First-principles data

The reaction CH3O3S* + H2 → MeSO3H + H* at a full inhibitor layer of methanesulfonic acid (bound by MeSO3H + NH2* → CH3SO3* + NH3; 3.4 per nm²) on amorphous Si3N4 with 4.3×10¹⁴ cm⁻² NH2 and 4.3×10¹⁴ cm⁻² NH (1.16 nm² supercell) was studied in optB88-vdW//r²SCAN+rVV10 (remark: r2SCAN+rVV10 missed its lab check on layers' densities and losses; its edge-sharing tetrahedra may be unusually reactive; one patch of a glass that a learned potential made; the slab has a lower form), where its activation energy Ea referenced to the adsorbed state equals 2.24 eV, its apparent activation energy relative to the separated reactants equals 2.14 eV, its ΔE, separated reactants → adsorbed products equals 0.95 eV, its reaction energy from the separated reactants to the separated products equals 1.71 eV and its product desorption energy equals 0.76 eV.
The reaction Cl* + SiH3Me → H* + SiH2MeCl (SiH3Me = methylsilane) on Si(100)-(2×1), with one Cl on each dimer atom (1.18 nm² cell) was studied in ωB97M-V//r²SCAN+rVV10 (remark: r2SCAN+rVV10 missed its lab check on barriers), where its activation energy Ea referenced to the adsorbed state equals 1.55 eV and its apparent activation energy relative to the separated reactants equals 1.33 eV.
Within rev-vdW-DF2 on r²SCAN+rVV10 geometries, the reaction P-O + NH3 → P-NH2 + H-O of one molecule with one P-O bond in phosphosilicate glass with one P to eight Si (modelled as Si32P4O74) (mean over 3 typical bonds) (remark: barely checked against measurements; the glass is a bond-switching model; probably about 0.2 eV too low, to judge by coupled cluster on molecules; at some sites a higher saddle may lie on the way; at some sites the H passes by way of another atom; at some sites it includes the molecule's move from another atom, where it may react more easily) is found to have an ETS − E(lowest state of the molecule beside the bond) of 1.81 eV.
The reaction Al(CH3)3(g) + NH2* → NH(Al(CH3)2)* + CH4(g) (exchange with a surface group; the two bonds swap partners) at a surface Ga atom on otherwise H-covered GaN(0001) (H on three top atoms in four, a neighbouring Ga bears H, 1.05 nm² cell) was studied in HSE06-D3(BJ)//r²SCAN+rVV10 (remark: not checked against measurements; other bonds change too; the surface rearranged as it relaxed), where its activation barrier from the start of the path equals 1.88 eV, its TS energy vs. separated reactants equals -0.64 eV and its activation energy of the reverse reaction starting from the adsorbed products equals 1.48 eV.
Within r²SCAN+rVV10, the reaction C2H3O2* + H2 → AcOH + H* at a full inhibitor layer of acetic acid (bound by AcOH → C2H3O2* + ½ H2; 6.7 per nm²) on clean copper (111) surface (1.48 nm² supercell) (remark: this method missed its lab check on layers' densities and losses; a higher saddle may lie on the way; other bonds change too) is found to have an activation energy Ea referenced to the adsorbed state of 0.73 eV and an apparent activation energy relative to the separated reactants of 0.69 eV.
The reaction O-H* + Hf(OtBu)4 → O-Hf(OtBu)3* + tBuOH (Hf(OtBu)4 = tetrakis(tert-butoxo)hafnium) at a full inhibitor layer of butylphosphonic acid (bound by BuPO3H2 + OH* → PC4H10O3* + H2O; 3.3 per nm²) on a-HfO2 slab with 6.7 surface OH per nm² (1.19 nm² supercell) was studied in rev-vdW-DF2//r²SCAN+rVV10 (remark: not checked against measurements; crowded by its periodic images; from a constrained structure, not a true saddle; one patch of a glass that a learned potential made; other bonds change too), where its activation energy Ea referenced to the adsorbed state equals 7.36 eV.
Within rev-vdW-DF2 on r²SCAN+rVV10 geometries, the reaction Si-N + NH3 → Si-NH2 + H-N of one molecule with one Si-N bond in hydrogenated amorphous silicon nitride (SiN:H) with 20% H (modelled as Si44N62H26) (at the bond with the lowest transition state found) (remark: barely checked against measurements; the glass is a bond-switching model; probably about 0.2 eV too low, to judge by coupled cluster on molecules) is found to have an ETS − E(lowest state of the molecule beside the bond) of 0.74 eV.
The reaction CH3(g) + H* → CH4(g) (abstraction by a radical) at a surface P atom on H-covered 2×2 InP(001) surface (every dimer bearing a single H, lateral cell area of 1.39 nm²) was studied in rev-vdW-DF2//r²SCAN+rVV10 (remark: r2SCAN+rVV10 missed its lab check on barriers), where its Ea (relative to the adsorbed state) equals -0.02 eV, its TS energy vs. separated reactants equals -0.16 eV, its activation energy of the reverse reaction starting from the adsorbed products equals 1.54 eV and its Ea,overall incl. desorption (largest energy increase from any state to a later one) equals 0.17 eV.
Within optB88-vdW//r²SCAN+rVV10, the reaction Hf(NMe2)4 → C8H23HfN4* + H* (by C-H scission; Hf(NMe2)4 = tetrakis(dimethylamido)hafnium) at a full inhibitor layer of aniline (bound by aniline → C6H6N* + ½ H2; 4.3 per nm²), less one molecule per cell, on clean (110) surface of NiAl (0.92 nm² supercell) (remark: not checked against measurements; crowded by its periodic images) is found to have an activation energy Ea referenced to the adsorbed state of 1.52 eV.
The ligand transfer F* + Si(CH3)4 → CH3* + SiF(CH3)3, which hands CH3 to a top Zr atom (originally bonded to 6 F) on β-ZrF4(-111) (1.80 nm² cell) was studied in rev-vdW-DF2//r²SCAN+rVV10 (remark: r2SCAN+rVV10 missed its lab check on barriers), where its activation energy Ea, referenced to the adsorbed state equals 1.89 eV, its ETS relative to the separated reactants equals 1.50 eV, its Ea,rev (from the adsorbed products) equals 1.33 eV and its Ea,overall (largest rise from any state to a later one, incl. desorption) equals 1.89 eV.
The reaction S (adatom) + Si (top layer) → S (top layer) + Si (adatom) (an adatom's exchange into the top layer) on clean Si(001)-(2×1) under −1.5% biaxial strain (2.29 nm² surface cell) was studied in HSE06-D3(BJ)//r²SCAN+rVV10 (remark: not checked against measurements; a bare dimer is flat rather than buckled in some state), where its energy barrier equals 1.56 eV, its reverse activation barrier Ea(rev) equals 0.55 eV and its overall barrier height, largest energy difference between any state and a later, higher one equals 1.65 eV.
The reaction H* + H* → H2(g) (recombinative desorption) at the two atoms of one dimer (Si-H and Ge-H) on Si0.75Ge0.25(001) 2×1, H-covered, strained to Si, −1.0% (2.36 nm² surface cell) was studied in ωB97M-V//r²SCAN+rVV10 (remark: r2SCAN+rVV10 missed its lab check on barriers; a higher saddle may lie on the way; one random arrangement of the alloy; other bonds change too; the surface rearranged as it relaxed), where its energy barrier equals 2.53 eV and its activation energy of the reverse reaction starting from the adsorbed products equals 0.66 eV.
Within ωB97M-V//r²SCAN+rVV10, the reaction Ga(CH3)3(g) + NH2* → NH(Ga(CH3)2)* + CH4(g) (exchange with a surface group; the two bonds swap partners) at a surface Al atom on otherwise H-terminated AlN(0001) (H adatoms at 0.75 per surface atom, one of them on an adjacent Al, 1.00 nm² cell) (remark: not checked against measurements; a lower path may exist; the surface rearranged as it relaxed) is found to have an Ea (relative to the adsorbed state) of 1.61 eV, a TS energy vs. separated reactants of 1.05 eV, an activation energy of the reverse reaction starting from the adsorbed products of 2.89 eV and an Ea,overall incl. desorption (largest energy increase from any state to a later one) of 1.61 eV.
The reaction Hf-O-H* + Ti(OMe)4 → Hf-O-Ti(OMe)3* + MeOH (next cycle's ligand exchange; following O-H* + HfCl4 → O-HfCl3* + HCl and then O-HfCl3* + H2O → O-HfCl2(OH)* + HCl and then O-HfCl2(OH)* + H2O → O-HfCl(OH)2* + HCl and then O-HfCl(OH)2* + H2O → O-Hf(OH)3* + HCl; the grafted Hf is bonded to one O and one OH of the surface) on α-cristobalite SiO2(101) surface with a single-silanol density of 4.9 nm⁻² (1.63 nm² surface cell) was studied in HSE06-D3(BJ)//r²SCAN+rVV10 (remark: r2SCAN+rVV10 missed its lab check on barriers), where its Ea (relative to the adsorbed state) equals 0.85 eV, its TS energy vs. separated reactants equals -1.15 eV, its activation energy of the reverse reaction starting from the adsorbed products equals 0.76 eV and its Ea,overall incl. desorption (largest energy increase from any state to a later one) equals 1.10 eV.
The reaction O-H* + B2H6 → O-BH2* + BH3* + H2 (with further changes of bonds) on NH2/OH/NH-terminated amorphous Si2N2O (1.7, 3.4 and 3.4 groups/nm², respectively) (1.18 nm² supercell) was studied in rev-vdW-DF2//r²SCAN+rVV10 (remark: r2SCAN+rVV10 missed its lab check on barriers; a lower path may exist; its edge-sharing tetrahedra may be unusually reactive; one patch of a glass that a learned potential made; other bonds change too; the slab has a lower form), where its activation energy Ea referenced to the adsorbed state equals 0.79 eV and its apparent activation energy relative to the separated reactants equals 0.45 eV.
The ligand transfer F* + Si(CH3)4 → CH3* + SiF(CH3)3, which hands CH3 to the added Hf atom (originally bonded to 6 F) on HfF4(100) with one added HfF4 unit (1.52 nm² cell) was studied in RPBE//r²SCAN+rVV10 (remark: r2SCAN+rVV10 missed its lab check on barriers), where its activation energy Ea, referenced to the adsorbed state equals 1.65 eV, its ETS relative to the separated reactants equals 1.94 eV, its Ea,rev (from the adsorbed products) equals 1.26 eV and its Ea,overall (largest rise from any state to a later one, incl. desorption) equals 1.94 eV.
Within r²SCAN+rVV10, the reaction MoCl5 → MoCl5* (between the inhibitors) at a full inhibitor layer of aniline (bound by aniline + OH* → C6H6N* + H2O; 3.6 per nm²) on model of the native oxide film on cobalt, wurtzite CoO(0001) with bridging OH at a surface density of 5.7 nm⁻² (1.40 nm² supercell) (remark: not checked against measurements; its electronic state is in doubt; the adsorbed precursor is ionized, so this holds only at about one per cell; the top may be a constrained point on the way into the layer) is found to have an activation energy Ea referenced to the adsorbed state of 0.51 eV.
The ligand transfer F* + AlCl2(CH3) → Cl* + AlFCl(CH3), which hands Cl to the added Al atom (originally bonded to 5 F) on α-AlF3(01-12) with one added AlF3 unit (1.92 nm² cell) was studied in HSE06-D3(BJ)//r²SCAN+rVV10 (remark: r2SCAN+rVV10 missed its lab check on barriers; a higher saddle may lie on the way; a lower path may exist; the barrier may be largely the molecule's release from another site), where its activation energy Ea, referenced to the adsorbed state equals 3.00 eV, its ETS relative to the separated reactants equals 0.34 eV, its Ea,rev (from the adsorbed products) equals 1.83 eV and its Ea,overall (largest rise from any state to a later one, incl. desorption) equals 3.00 eV.
Within optB88-vdW//r²SCAN+rVV10, the reaction SiMe3(NMe2) → SiMe3* + NMe2* (with further changes of bonds; SiMe3(NMe2) = (dimethylamino)trimethylsilane) on Cu2O(100) with 5.6 bridging OH per nm² (a model of copper's native oxide) (1.43 nm² cell) (remark: r2SCAN+rVV10 missed its lab check on barriers) is found to have an activation energy Ea referenced to the adsorbed state of 1.57 eV and an apparent activation energy relative to the separated reactants of 0.54 eV.
Within r²SCAN+rVV10, the etch step (*Si)3CH + H2O(g) → (*Si)3C(OH) + H2(g) (H2O replacing H) on 4H-SiC(000-1) with a monolayer of H (one on each outermost C atom) (0.98 nm² surface cell) (remark: this method missed its lab check on barriers; a lower path may exist; on the hexagonally stacked one of this polytype's two terraces) is found to have a forward barrier from the adsorbed state of 4.44 eV, an ETS (relative to separated reactants) of 4.28 eV, a reverse barrier height measured from the adsorbed product state of 2.90 eV and an effective activation energy Ea,eff (largest rise from any state to any subsequent state, desorption included) of 4.44 eV.
Within optB88-vdW//r²SCAN+rVV10, the reaction [C4H9O3P]H* + HfCl4 → [C4H9O3P]HfCl3* + HCl at a full inhibitor layer of butylphosphonic acid (bound by BuPO3H2 + OH* → PC4H10O3* + H2O; 3.4 per nm²) on amorphous MoO3 with an OH density of 4.1 nm⁻², as a model of native Mo oxide (1.46 nm² supercell) (remark: not checked against measurements; a structure isn't fully relaxed; from a constrained structure, not a true saddle; one patch of a glass that a learned potential made) is found to have an activation energy Ea referenced to the adsorbed state of 0.26 eV.
Within HSE06-D3(BJ)//r²SCAN+rVV10, the reaction ethanedithiol → C2H5S2* + H* (by S-H scission; ethanedithiol = 1,2-ethanedithiol) on a-Al2O3 slab with 7.2 surface OH per nm² (1.11 nm² supercell) (remark: r2SCAN+rVV10 missed its lab check on barriers; one patch of a glass that a learned potential made; the slab has a lower form) is found to have an activation energy Ea referenced to the adsorbed state of 0.69 eV and an apparent activation energy relative to the separated reactants of -0.42 eV.
The etch step (*Ge)(*Si)SiCl2 + HCl(g) → (*Si)SiCl3 + *GeH (HCl breaking the Si-Ge back bond; once the site has reacted with 1 HCl) on Si0.5Ge0.5(100)(2×1) with one Cl per dimer atom (1.22 nm² surface cell) was studied in HSE06-D3(BJ)//r²SCAN+rVV10 (remark: r2SCAN+rVV10 missed its lab check on barriers; includes the strain of a crowded layer; one random arrangement of the alloy), where its activation energy Ea, referenced to the adsorbed state equals 1.79 eV, its ETS relative to the separated reactants equals 1.60 eV and its maximum energy climb along the reaction path, from any state to a later one equals 1.79 eV.
The reaction O-ZnEt* + H2O → O-Zn(OH)* + C2H6 (co-reactant's ligand exchange; following O-H* + ZnEt2 → O-ZnEt* + C2H6; the grafted Zn is bonded to one O and one OH of the surface) on hydroxylated wurtzite ZnO(0001), with 5.6 bridging OH per nm² (1.08 nm² cell) was studied in r²SCAN+rVV10 (remark: this method missed its lab check on barriers; the barrier may be largely the molecule's release from another site; the polar slab has an unscreened field), where its Ea (relative to the adsorbed state) equals 1.07 eV, its TS energy vs. separated reactants equals -0.17 eV and its activation energy of the reverse reaction starting from the adsorbed products equals 1.21 eV.